Computed values

[hybrid DFT (HSE06)] monoclinic indium vanadate (space group C2/m), element: H: average binding energy of interstitial H = 0.56 eV, volume expansion upon H insertion = -0.1 %, computed bandgap of the H-filled structure = 3.09 eV
[DFT (r2SCAN)] CaScBi (space group I4/mmm), element: H: average binding energy of interstitial H = 0.81 eV, volume expansion upon H insertion = -2.0 %, hydrogen atoms accommodated per host formula unit = 0.5
[hybrid DFT (HSE06)] Ba6Ga2O (space group P21/c), element: H: average binding energy of interstitial H = 1.04 eV, volume expansion upon H insertion = -5.4 %, computed bandgap of the H-filled structure = 0.00 eV